amorphous HfO2 with an unpassivated surface, ligand transfer O* + TiF4 → O-TiF3* + F*, which hands F to a top Hf atom (originally bonded to 5 O), 1.19 nm² cell / r2SCAN+rVV10 (remark: one patch of a glass that a learned potential made) / F-Hf distance at the transition state (a bond that the reaction forms): 1.94 Å / Ti-O distance at the transition state (a bond that the reaction forms): 1.88 Å / Ti-F distance at the transition state (a bond that the reaction breaks): 2.76 Å / lower bound on the transition state's imaginary frequency: 46 cm-1